We ran PBEsol on Hf2TiO6 (Immm) (lattice parameters set to Hf2ZrO6 values) and found that its lowest optical phonon at the zone centre (negative if imaginary) is -216.8 cm⁻¹.

When WC-type VN (P-6m2) is calculated with PET-OMat-S (machine-learned potential), the lowest optical phonon at the zone centre (negative if imaginary) is 569.4 cm⁻¹.

We ran EAM (force field) on CoPd (P-6m2) (+0.75% [0001] uniaxial strain) and found that its lowest optical phonon at the zone centre (negative if imaginary) is 114.5 cm⁻¹.

When Pd2InAs (Pmn2_1) is calculated with PET-OMat-S (machine-learned potential), the lowest optical phonon at the zone centre (negative if imaginary) is 74.72 cm⁻¹.

We ran PBEsol on Na2HCl (R-3m) and found that its lowest optical phonon at the zone centre (negative if imaginary) is 128.5 cm⁻¹, its mean electronic relative permittivity is 2.859, its long-wavelength refractive index (mean over directions) is 1.691 and its birefringence (extraordinary less ordinary index) is -0.036.

We ran PET-OMat-S (machine-learned potential) on titanium aluminide (P-6m2) ((0001)-plane biaxial strain: +1%) and found that its lowest optical phonon at the zone centre (negative if imaginary) is 175.1 cm⁻¹.

We ran PET-OMAD-S (machine-learned potential) on HgPbSSe (P3m1) and found that its lowest optical phonon at the zone centre (negative if imaginary) is 10.25 cm⁻¹.

We ran PBEsol on NiAs-type magnesium sulfide (P6_3/mmc) and found that its lowest optical phonon at the zone centre (negative if imaginary) is 173.6 cm⁻¹, its mean electronic relative permittivity is 5.576, its long-wavelength refractive index (mean over directions) is 2.361 and its birefringence (extraordinary less ordinary index) is 0.009. When MgS (Fm-3m) is measured, the refractive index is 2.268 (at 589 nm, 298 K). When MgS (rock salt, Fm-3m) is measured, the electronic permittivity is 5.1.

When HgCd2SeTe2 (P3m1) is calculated with Stillinger-Weber (force field), the lowest optical phonon at the zone centre (negative if imaginary) is 38.75 cm⁻¹.

We ran PET-MAD-S 1.6 (machine-learned potential) on OsRuAs4 (P2/m) (+1.5% [001] uniaxial strain) and found that its lowest optical phonon at the zone centre (negative if imaginary) is 132.0 cm⁻¹.

We ran PBEsol on Cu3Au-type PdAu3 and found that its lowest optical phonon at the zone centre (negative if imaginary) is 96.25 cm⁻¹.

When zincblende Si0.5Ge0.5 (+1.6% (110) biaxial strain, out-of-plane dimension fixed) is calculated with GFN1-xTB (tight binding), the lowest optical phonon at the zone centre (negative if imaginary) is 307.7 cm⁻¹.